First-principles data

r2SCAN run on amorphous gallium-zinc oxide (1:5 Ga:Zn), O atom (bonded to 4 Zn; 3.35 Å from the defect) at an O vacancy with one H 2.1 Å away (charge -1; as H on metal; the missing O was bonded to 1 Ga and 2 Zn; the metals nearest to the vacant site are Ga at 1.4 Å, Zn at 1.7 Å, Zn at 1.7 Å, Zn at 2.9 Å and Ga at 3.2 Å) (remark: such values missed their lab check; a learned potential made the glass; metals trap two of the electrons, and in HSE06 such forms are almost never as stable as charge +1) finished: ¹⁷O NMR quadrupolar coupling parameter C_Q = -2.69 MHz, quadrupolar asymmetry parameter η_Q = 0.49
HSE06 on r²SCAN geometries run on interstitially incorporated Ag in amorphous Ta₂O₅, in charge state +2, E_F = (E_VBM + E_CBM)/2, averaged over the most favourable site per cell (remark: not checked against measurements; a learned potential made the glass) finished: formation energy with μ_Ag set to the energy of an isolated Ag atom = -0.93 eV
r²SCAN ΔSCF on HSE06 geometries run on HfO₂ on InGaZnO₄ (both amorphous), In atom (bonded to 4 O at 2.01 to 2.18 Å; 2.4 Å from the defect's centre; 1.5 Å into the amorphous InGaZnO4 from the interface) at an O vacancy (charge 0; 2.4 Å into the amorphous InGaZnO4 from the interface) in a stack (remark: atoms' shifts narrowly missed their lab check; one small model of the interface; includes a wider rearrangement of the stack; atoms move off their sites) finished: In 3d chemical shift relative to the same atom in the absence of the defect = 0.03 eV
r2SCAN run on amorphous In-Ga-Zn-O (In:Ga:Zn = 1:3:6), O atom (bonded to 1 In and 2 Zn; 3.41 Å from the defect) at interstitial H (charge -1; as a hydroxyl; nearest metals Zn at 2.6 Å, Zn at 2.6 Å, Zn at 2.6 Å, Ga at 2.7 Å and Zn at 2.7 Å) (remark: not checked against measurements; a learned potential made the glass; metals trap two of the electrons, and in HSE06 such forms are almost never as stable as charge +1; includes a lasting rearrangement of the glass; without the cell's charged background, about 0.2 eV higher per unit of positive charge; with the core hole its sign may differ) finished: O 1s binding energy shift in the initial-state approximation, relative to the O mean in the pristine film = -0.49 eV, initial-state contribution to the O 1s binding energy shift, referenced to the same atom with no defect present = -0.34 eV
HSE06-D3(BJ)//r²SCAN+rVV10 run on H-covered Ge(111) with one adatom bound to each topmost Ge, etch step (*Ge)2GeF2 + H2O(g) → (*Ge)GeF2(OH) + *GeH (H2O breaking the Ge-Ge back bond; once the site has reacted with 1 HF), A_cell = 1.25 nm² (remark: not checked against measurements) finished: adsorption energy E_ads before reaction (negative = exothermic) = -0.30 eV, reaction energy from separated reactants to product = 0.29 eV
HSE06 on r²SCAN geometries run on amorphous InGaZnO₄ generated with a cooling rate of 270 K/ps, In atom (neighbours O at 2.09, 2.11, 2.20, 2.20 and 2.27 Å; nearest metal Ga at 2.97 Å; 6.0 Å from the defect) at an O vacancy holding one H (charge 0; as H on metal; the missing O was bonded to 2 In, 1 Ga and 1 Zn; nearest metals In at 2.1 Å, Zn at 2.2 Å, In at 2.3 Å, Ga at 3.2 Å and Ga at 3.4 Å) (remark: not checked against measurements; a learned potential made the glass; it may ionize in a larger cell; this method's Ga and In couplings were 30 to 70% too small in two measured radicals; the isotropic part lacks core polarization; this form is never the stable one in HSE06) finished: A_iso(¹¹⁵In) = 151 MHz, principal value of A(¹¹⁵In) with the smallest magnitude = 150 MHz, second-strongest principal hyperfine coupling to the indium-115 nucleus = 150 MHz, ¹¹⁵In HFCC (largest-magnitude principal component) = 153 MHz
r2SCAN run on ordered In₀.₅Ga₀.₅As, primary knock-on indium atom, single 18.8 eV PKA trajectory in CuAu-ordered zinc blende, 144-atom cell, T = 0 K, struck atom bonded to 4 As, kicked about 3° off [100] and 56° from the nearest bond, line passing 1.9 Å from the As atom 4.5 Å ahead (remark: not checked against measurements) finished: excess energy of the relaxed damaged cell over the undamaged cell = 5.25 eV
DD-RSH-CAM run on Zn4SeS3 in P-43m, Fe on Zn's site, an ordered alloy (remark: this method missed its lab check on levels) finished: PL FWHM (300 K, electron capture, initial charge +1) = 0.35 eV
PBEsol run on hydroxylated (001)-oriented monoclinic HfO₂ surface with 7.6 × 10¹⁴ bridging OH/cm², band of the antisymmetric Si-C stretch of CH3 bonded to Si (mixed with the rock of CH3 bonded to Si; 2 modes per cell) at the reacting site after the step O-H* + SiMe3(NMe2) → O-SiMe3* + HNMe2, 1.1 nm² per periodic cell (remark: not checked against measurements; the product may have lower forms) finished: surface-normal component of the infrared intensity per cell = 0.1 km/mol
RPBE on r²SCAN+rVV10 geometries run on ferroelectric Pca2_1 ZrO₂(001) film sandwiched between Rh(111) electrodes under short-circuit conditions, monodomain ferroelectric 8 cation layers thick, fcc Rh strained to be commensurate with it, sharp interfaces, zero of polarization at cubic fluorite (remark: not checked against measurements) finished: out-of-plane E-field in the film (negative if depolarizing) = 3.7 MV/cm
r2SCAN run on tetragonal (P42/nmc) Hf0.5Zr0.5O2 with Al on 9.38% of the cation sites and V on 9.38% of the cation sites, stress-free, one quasi-random Hf13Zr13Al3V3O64 cell (remark: not checked against measurements; the tetragonal cell is distorted, and is tetragonal only on average) finished: shortest lattice parameter of the pseudocubic cell = 5.024 angstrom, length of the middle pseudocubic axis = 5.049 angstrom, max(a_pc, b_pc, c_pc) = 5.281 angstrom
rev-vdW-DF2 run on cleavage of iodine from surface-bound SiF₂I₂, with SiF₂I and I both staying adsorbed, on Mo₅Si₃(110) terminated by silicon (remark: this method missed its lab check) finished: activation barrier relative to the adsorbed reactant = 0.14 eV, E_TS relative to the gas-phase reactant = -0.45 eV
HSE06 on r²SCAN geometries run on amorphous indium-zinc oxide (2:1 In:Zn), In atom (bonded to 6 O; 3.80 Å from the defect) at interstitial H (charge -1; as H on metal; nearest metals Zn at 1.6 Å, Zn at 2.2 Å, Zn at 2.7 Å, In at 2.8 Å and Zn at 3.0 Å) (remark: such values missed their lab check, which had only other elements; a learned potential made the glass; usually not the lowest form at this charge; includes a lasting rearrangement of the glass) finished: ¹¹⁵In quadrupolar coupling constant C_Q = 139 MHz
r²SCAN with semicore states run on amorphous In-Ga-Zn-O (In:Ga:Zn = 1:2:1), O atom (bonded to 2 Ga and 1 Zn at 1.79 to 2.02 Å), pristine, quenched model 8 (remark: such values missed their lab check; a learned potential made the glass) finished: ¹⁷O NMR quadrupolar coupling parameter C_Q = -5.16 MHz
optB88-vdW//rev-vdW-DF2 run on decomposition of surface-bound MoO₂Br₂ to surface-bound MoOBr₂ and O on Mo(110) with 14.3 coadsorbed Al atoms per nm², slab cell with a surface area of 1.12 nm² (remark: the same calculation in rev-vdW-DF2 missed its lab check on clean surfaces' barriers; an adsorbed state may be short-lived; it may split as it lands; the barrier may be far too high, as the top wasn't joined to the reactant; no saddle, as the path falls straight to the products) finished: peak energy of the proposed reaction pathway with respect to the adsorbed reactant = 0.35 eV
r²SCAN molecular dynamics run on reconstructed F-terminated a-SiO₂ surface, one impact of a neutral 25 eV Xe atom, at normal incidence onto a 0 K slab, aimed 0.1 Å from the highest Si, flight line 0.89 Å from F (height 0.8 Å above the top) and 0.10 Å from Si (depth 0.4 Å below the top) (remark: the total energy wasn't well conserved; one trajectory, not a mean; a learned potential made the glass) finished: maximum E_recoil over all O atoms of the slab = 1.29 eV, maximum E_recoil over all Si atoms of the slab = 2.92 eV, maximum E_recoil over all F atoms of the slab = 5.62 eV
HSE06//r²SCAN+rVV10 run on initially bare monoclinic WO3(001), after adsorbing 3.7 HF per nm², 1.08 nm² cell finished: energy of the highest occupied electronic state in the slab's upper half, with the vacuum level at zero = -9.13 eV, E_LUMO − E_vac for the upper half of the slab = -6.09 eV
PBE0-D3(BJ) on r²SCAN+rVV10 geometries run on a-GeSe₂, reaction Se-Se + H2S → Se-SH + H-Se of one molecule with one Se-Se bond, at one 2.36 Å bond picked as typical, with the attacked Se bonded to 1 Ge and 1 Se, and the leaving Se to 1 Se and 1 Ge at an angle of 101° to the bond (remark: a learned potential made the glass; the highest of 2 saddles; a higher saddle may lie on the way) finished: calculated transition-state band gap at Γ = 2.33 eV
HSE06 run on monoclinic ZrO2 in P21/c, W on Zr's site, charge 0, spin 1, about C1 symmetry, nucleus: O with 1 W at 2.15 Å and 3 Zr at 2.16 to 2.27 Å, 2.15 Å from the atom with the most spin finished: ¹⁷O A-tensor eigenvalue of smallest magnitude = 0.65 MHz, oxygen-17 hyperfine interaction tensor eigenvalue with the middle absolute value = -3.45 MHz, ¹⁷O A-tensor eigenvalue of largest magnitude = 5.03 MHz, core correction A_1c to the ¹⁷O Fermi-contact hyperfine coupling = 1.43 MHz
r²SCAN on HSE06 geometries run on alpha-Al2O3 in R-3c, Hf on Al's site next to Hf on Al's site, charge 0, spin 1, about Ci symmetry, nucleus: Al with 6 O at 1.84 to 2.01 Å, 3.57 Å from the atom with the most spin, mean of 2 alike (remark: the ground state is unsure; the isotropic part lacks core polarization) finished: isotropic component of the aluminum-27 hyperfine interaction = 6.71 MHz, ²⁷Al anisotropic hyperfine constant b (A∥ = a + 2b) = 0.46 MHz
HSE06 run on 3C-SiC in F-43m, no. 216, copper on the silicon site, 3C polytype, charge -2, spin 1/2, about C1 symmetry, nucleus: Si with 4 C at 1.83 to 1.91 Å, 3.05 Å from the atom with the most spin (remark: the isotropic part lacks core polarization) finished: smallest-magnitude principal value of the ²⁹Si hyperfine tensor = 7.48 MHz, ²⁹Si hyperfine parameter A_2 (principal values ordered by magnitude) = 8.77 MHz, ²⁹Si principal hyperfine coupling constant of largest magnitude = 9.13 MHz
BEEF-vdW on rev-vdW-DF2 geometries run on clean Ru(0001) single-crystal surface, ordered monolayer of the phosphonic acid C18H39O3P (R-PO(OH)2 → RPO3H* + ½ H2, R = octadecyl), grafting density 4.54 molecules/nm², 2 per simulation cell (remark: this kind of calculation missed its lab check; such changes were mostly too negative) finished: work function difference (coated minus uncoated) = -2.47 eV
rev-vdW-DF2 run on subsurface interstitial N under the ferromagnetic Co(0001) surface, the most weakly bound atom of an adsorbed layer of 4.2 N atoms/nm² (2 per cell), with the others left on the surface, most stable site 2.15 to 4.3 Å deep (remark: this method missed its lab check on pure metals) finished: energy difference ΔE with respect to N at the surface adsorption site = 0.86 eV
rev-vdW-DF2 run on MoO₂Br₂(ads) on Si-terminated t-MoSi₂(112) with preadsorbed Si (16.9 nm⁻²), slab cell with a surface area of 1.24 nm² (remark: this method missed its lab check on clean surfaces; the surface itself rearranges; the layer rearranges into a lower form than its reference; the layer has a lower arrangement that the search missed) finished: E_ad (negative = bound) = -2.47 eV